First-principles data

## beta-trisilicon tetranitride [P6₃/m], silicon–nitrogen divacancy (VSi–VN), on the N site with 3 Si neighbours at a mean 1.74 Å, net spin 1 μB at charge 0 and 0 μB at charge -1, in a metastable form at charge 0
HISS results
remark: such values missed their lab check
Eem for electron capture at q = 0 (vertical, if radiative): 3.90 eV
vertical optical ionization energy, electron to the conduction band, initial charge state -1: 5.84 eV
vertical PL energy, valence band hole captured by the defect at q = -1: 0.78 eV
vertical photoionisation energy for hole release from charge state 0: 2.73 eV

## TiSi₂ (titanium disilicide) [Fddd], W incorporated on the Si sublattice (WSi), with a the shortest axis and c the longest
PBEsol results
remark: not checked against measurements
defect formation energy relative to the lowest-energy W site at the Ti-rich limit where a native defect becomes spontaneous: 0.57 eV
defect formation energy relative to the lowest-energy W site at the Si-rich limit where a native defect becomes spontaneous: 5.86 eV
formation energy above that of the most favorable W site, for chemical potentials at the middle of their allowed range: 3.21 eV

## monoclinic hafnium(IV) oxide [P2₁/c], Sr incorporated on the Hf sublattice (SrHf), net spin 2 μB at charge +2 and 1 μB at charge +1, in a metastable form at charge +2
DD-r2SCAN results
remark: such values missed their lab check
1D effective phonon energy ħΩ, charge +2, +2/+1 CCD: 25 meV
relaxation energy in charge state +1, from the equilibrium geometry of charge state +2: 1.43 eV
Huang–Rhys factor for lattice relaxation after the charge-state change +2 → +1, evaluated in charge state +1: 44
1D effective phonon energy ħΩ, charge +1, +2/+1 CCD: 28 meV
emission linewidth at 0 K for electron capture by the +2 charge state: 0.55 eV

## bare (100) face of TiN, reaction [C4H9O3P]H* + Hf(NMe2)4 → [C4H9O3P]Hf(NMe2)3* + HNMe2 (Hf(NMe2)4 = tetrakis(dimethylamido)hafnium) at a full inhibitor layer of butylphosphonic acid (bound by BuPO3H2 → PC4H10O3* + ½ H2; 5.6 per nm²), 1.78 nm² cell, gas at 10 Pa
transition-state theory on optB88-vdW//r2SCAN+rVV10 results
remark: not checked against measurements; from a constrained structure, not a true saddle; its electronic state is in doubt; the final products' energy is unknown; with estimated vibrations
log10 of the net turnover frequency in s⁻¹ at 150 °C, neglecting competing reactions: -80.6
log10 of the net turnover frequency in s⁻¹ at 250 °C, neglecting competing reactions: -66.7
log10 of the net turnover frequency in s⁻¹ at 350 °C, neglecting competing reactions: -57.1

## MoOF₄ + N₂H₄ → Mo(NH₂NH)(OH)F₄ (addition, gas phase)
transition-state theory with Eckart tunneling on PW6B95-D3(BJ)//ωB97X-D3(BJ) results
remark: not checked against measurements; may be far slower at low pressure
base-10 logarithm of the limiting high-pressure rate constant k∞ in cm³ molecule⁻¹ s⁻¹ at 100 °C: -22.2
base-10 logarithm of the limiting high-pressure rate constant k∞ in cm³ molecule⁻¹ s⁻¹ at 200 °C: -20.9
base-10 logarithm of the limiting high-pressure rate constant k∞ in cm³ molecule⁻¹ s⁻¹ at 300 °C: -19.9
base-10 logarithm of the limiting high-pressure rate constant k∞ in cm³ molecule⁻¹ s⁻¹ at 400 °C: -19.1

## Ni in place of one Si atom 2.5 Å below the Ni/Si-terminated NiSi(111) surface, axes b < a < c
BEEF-vdW on rescaled rev-vdW-DF2 geometries results
remark: the same calculation in rev-vdW-DF2 missed its lab check on pure metals; a whole plane shifted sideways, so it may depend on the slab's size; metastable, as a structure with a displaced host atom lies lower
substitutional formation energy referenced to ferromagnetic solid Ni and to solid Si: 1.15 eV
energy of the impurity at this site relative to the same kind of site 4.9 Å deep (negative means more stable here): -0.12 eV

## amorphous In-Ga-O with In:Ga = 1:5, Ga atom (bonded to 5 O; 3.92 Å from the defect) at an O vacancy (charge 0; the missing O was bonded to 3 Ga; nearest metals Ga at 1.5 Å, Ga at 1.6 Å, Ga at 2.3 Å, In at 3.1 Å and Ga at 3.4 Å)
r2SCAN results
remark: not checked against measurements; a learned potential made the glass; with the core hole its sign may differ
initial-state Ga 1s core-level binding energy shift relative to the Ga average in the defect-free film: 0.34 eV
defect-induced initial-state shift in the Ga 1s binding energy of the same atom: 0.00 eV

## the reaction CH3C(CH)N* → CH3CCH* + N* on Si-terminated Mo3Si(110)
optB88-vdW//rev-vdW-DF2 results
remark: the same calculation in rev-vdW-DF2 missed its lab check
activation energy (Ea) relative to the adsorbed reactant state: 1.35 eV

## AlF₃ in the amorphous phase, reaction Al(acac)2* + F* → Al vacancy + AlF(acac)2(g) at a top Al atom (originally bonded to 5 F), 1.39 nm² cell
HSE06-D3(BJ)//r2SCAN+rVV10 results
remark: not checked against measurements; crowded by its periodic images; one site of one small amorphous model
E_des(etch product): 3.98 eV

## amorphous multicomponent oxide with In, Ga and Zn cations in a mole ratio of 3:1:2, O atom (bonded to 3 In and 1 Zn; 3.78 Å from the defect) at an O vacancy holding two H (charge +2; as one H on metal and a hydroxyl; the missing O was bonded to 2 In and 1 Ga; nearest metals Ga at 1.8 Å, In at 2.2 Å, In at 2.4 Å, Ga at 3.4 Å and Zn at 3.5 Å)
LAK on r2SCAN geometries results
remark: such values missed their lab check; a learned potential made the glass; the sign means little, as η is near 1
¹⁷O NMR quadrupolar coupling parameter C_Q: -1.53 MHz

## bare (110)-oriented molybdenum surface, surface Mo atom (bonded to 10 Mo, and to 2 C of the adsorbate; 0.1 Å above the adsorbate-free surface's top heavy atom; one of 2 alike) beside intact adsorbed RuCp2, coverage 0.89 per nm²
r2SCAN on r2SCAN+rVV10 geometries results
remark: partly dissociated, with a bond stretched by over 18%
ground-state Bader charge of Mo: 0.22 e
Q_Bader of Mo (final state, incl. core-hole charge): -0.22 e

## Si(100)-(2×1), with one Cl on each dimer atom, O atom (in C4H12HfO4; bonded to C and Hf; one of 2 alike) of reacted Hf(OMe)4 (turned into C4H12Cl2HfO4 (with Cl2 from the slab, on Si)), coverage 0.85 per nm²
PBEsol ΔSCF on r2SCAN+rVV10 geometries results
remark: its lab check passed, but had no case like this; other products may be lower
binding energy Eb of the oxygen 1s level with respect to the vacuum level of the surface without adsorbates (calibrated to one measured line): 536.67 eV

## anatase-phase TiO₂ in which 1 Sr and 2 Ta replace Ti atoms in a cell of 8 formula units, lowest arrangement found, stress-free, space group P1, the ideal anatase cell's axes a ≤ b
PBEsol results
remark: not checked against measurements; the cell is polar, so this may be a frozen ferroelectric's response; includes local shifts around the defects
ionic polarisation (point-charge model, formal valences): 10.2 μC cm⁻²

## amorphous multicomponent oxide with In, Ga and Zn cations in a mole ratio of 5:1:6, In atom (bonded to 7 O at 2.10 to 2.59 Å), defect-free, quenched sample 2
r2SCAN with semicore states results
remark: such values missed their lab check, which had only other elements; a learned potential made the glass
C_Q (e²qQ/h) of ¹¹⁵In: -193 MHz

## amorphous multicomponent oxide with In, Ga and Zn cations in a mole ratio of 2:1:3, O atom (bonded to 1 In, 1 Ga and 1 Zn; 3.79 Å from the defect) at interstitial H (charge -1; as H on metal; nearest metals Ga at 1.7 Å, Zn at 2.0 Å, Zn at 2.4 Å, Zn at 2.8 Å and Zn at 3.2 Å)
r2SCAN results
remark: not checked against measurements; a learned potential made the glass; usually not the lowest form at this charge; without the cell's charged background, about 0.2 eV higher per unit of positive charge; with the core hole its sign may differ
initial-state O 1s core-level binding energy shift relative to the O average in the defect-free film: -0.31 eV
defect-induced initial-state shift in the O 1s binding energy of the same atom: 0.00 eV

## the gas-phase dissociation HfF4(AsH3)⁺ (in loosely held pieces) → HfF3(AsH3) + F⁺
ωB97M-V//ωB97X-D3(BJ) results
remark: not checked against measurements
ΔE_diss(0 K): 14.83 eV

## the aqueous equilibrium [Co(HO2)(H2O)5]⁺ + HO2⁻ ⇌ [Co(HO2)2(H2O)3] + 2 H2O, ligand, in any protonation state: peroxide
r2SCAN-D4/SMD//B3LYP-D4 with 12 explicit outer waters results
remark: the same calculation in ωB97M-V/SMD missed its lab check; the method's mean absolute error on like measurements is 1.9 log units
log K for binding at 25 °C: 1.9

## the reaction NH3* → NH2* + H* on Ru(0001)
harmonic transition-state theory on optB88-vdW//rev-vdW-DF2 results
remark: the same calculation in rev-vdW-DF2 missed its lab check on barriers
decadic logarithm of the forward rate coefficient in s⁻¹ at 200 °C: 0.4
decadic logarithm of the forward rate coefficient in s⁻¹ at 300 °C: 2.5
decadic logarithm of the forward rate coefficient in s⁻¹ at 400 °C: 3.9
log10 of the backward rate constant in site⁻¹ s⁻¹ at 300 °C and unit coverages: 1.2
log₁₀ of the surface reaction probability per collision from the gas phase at 300 °C: -3.3

## CHNH(ads) → HCN(ads) + H(ads) on Si-terminated IrSi(011) (axes b < a < c)
r2SCAN+rVV10//rev-vdW-DF2 results
remark: not checked against measurements
reaction energy with each species adsorbed separately: 0.60 eV

## gaseous (CF3CO)2O⁺, doublet, cation of: trifluoroacetic anhydride
ωB97X-D3(BJ) results
maximum Hirshfeld spin population ρs(F): 0.01
lowest Hirshfeld spin population among the carbon atoms: 0.00
maximum Hirshfeld spin population ρs(C): 0.04
lowest Hirshfeld spin population among the oxygen atoms: 0.03
maximum Hirshfeld spin population ρs(O): 0.42

## gaseous CoI(CO)2⁺, quartet, cation of: dicarbonyliodocobalt
B2GP-PLYP-D3(BJ)//ωB97X-D3(BJ) results
remark: the doublet is spin-contaminated, so the true gap may differ much; a ground state's spin is unsure; an electronic state is unsure
electronic energy difference E(doublet) − E(quartet): -0.40 eV

## the gas-phase reaction Al(CH3CH(CH2)CH3)I2 → Al(CH3CH(CH2)CH3)I + I
rev-vdW-DF2//PBE0-D3(BJ) results
remark: not checked against measurements
ΔH_rxn at 298 K: 321.0 kJ/mol

## Hf₀.₅Zr₀.₅O₂ in the tetragonal P42/nmc structure with Gd replacing 12.5% of the cations, charge-balanced by vacancies on 3.12% of the O sites, clamped to the polar phase's (001) plane at -2% biaxial strain, in its own lowest orientation, one quasi-random Hf14Zr14Gd4O62 cell
r2SCAN+rVV10 results
remark: the tetragonal cell is distorted, and is tetragonal only on average; nearer to cubic than to tetragonal
effective number of nearest neighbors of O: 3.5
mean O bond length: 2.155 Å

## amorphous multicomponent oxide with In, Ga and Zn cations in a mole ratio of 4:1:1, In atom (bonded to 6 O at 2.08 to 2.30 Å), defect-free, quenched sample 1
HSE06 on r2SCAN geometries results
remark: such values missed their lab check, which had only other elements; a learned potential made the glass
C_Q (e²qQ/h) of ¹¹⁵In: -205 MHz

## 3C-SiC [F-43m], Co on Si's site, in its lowest form at each charge
DD-r2SCAN results
remark: the spin is unsure; not checked against measurements
lowest principal elastic dipole moment at charge -1 and EF = Ev (positive sign: defect expands the lattice): 4.8 eV
median eigenvalue of Pij for q = -1 and EF = Ev (positive = lattice expansion): 4.8 eV
largest elastic dipole eigenvalue at charge -1, Fermi energy at the valence-band maximum (positive if the lattice expands): 7.3 eV

## an extra Li atom in amorphous Zr2Al2O7, charge 0, mean over cells' lowest sites
HSE06 on r2SCAN geometries results
remark: not checked against measurements; a learned potential made the glass; charge or spin leaves the guest in some cells
solution energy with a gas-phase Li atom as reference: -2.18 eV

## HfZrO₄ (hafnium zirconate) [Pc], Geᵢ migration, an ordered alloy, path: the lowest for long-range travel along one line, charge 0
PBEsol results
remark: a rival form or path lies close; not checked against measurements
lowest principal value of the elastic dipole difference, saddle point minus orientation-averaged ground state (positive = expansive): -15.7 eV
middle principal value of the elastic dipole difference between the transition state and the orientational average of the ground state, positive for expansion: 5.9 eV
highest principal value of the activation elastic dipole tensor (saddle point minus orientation-averaged ground state, positive for expansion): 20.6 eV

## amorphous In-Ga-O with In:Ga = 1:1, O atom (bonded to 4 In; 2.51 Å from the defect) at an O vacancy holding one H (charge -1; as H on metal; the missing O was bonded to 4 In; nearest metals In at 2.1 Å, In at 2.3 Å, In at 2.3 Å, In at 2.6 Å and Ga at 3.1 Å)
r2SCAN results
remark: not checked against measurements; a learned potential made the glass; it may ionize in a larger cell; metals trap two of the electrons, and in HSE06 such forms are almost never as stable as charge +1; without the cell's charged background, about 0.2 eV higher per unit of positive charge; with the core hole its sign may differ
initial-state O 1s core-level binding energy shift relative to the O average in the defect-free film: 0.17 eV
defect-induced initial-state shift in the O 1s binding energy of the same atom: 0.14 eV

## Zr₂Si (dizirconium silicide) [I4/mcm]
PBEsol results
remark: not checked against measurements
Schottky defect formation energy per formula unit, non-interacting defects: 10.20 eV
energy to form two complementary antisites, unbound and far apart: 5.49 eV
Zr Frenkel pair formation energy for well-separated defects: 9.75 eV
Si Frenkel pair formation energy for well-separated defects: 6.33 eV

## the reaction CH3OH* → CH3* + OH* on Rh(111) precovered with 6.0 CO per nm², 1.01 nm² cell
optB88-vdW//rev-vdW-DF2 results
remark: not checked against measurements
reaction energy with each species adsorbed separately: 0.22 eV

## Ga-doped SiGe (F-43m, 6.25% of Ge sites substituted, 1.5×10²¹ cm⁻³), ordered alloy, periodic array of neutral dopants, at the undoped r2SCAN lattice, no spin-orbit coupling
r2SCAN results
remark: the same calculation in HSE06 missed its lab check
calculated ΔEg on doping (host-like band edges): -0.072 eV

## chlorine incorporated in place of oxygen in an amorphous oxide of In, Ga and Zn in the atomic ratio 1:1:4, Fermi level at the conduction band minimum, against ½Cl2 and ½O2
DD-PBE0 results
remark: a learned potential made the glass; not checked against measurements
standard deviation of the formation energy over sites, charge state +1: 0.68 eV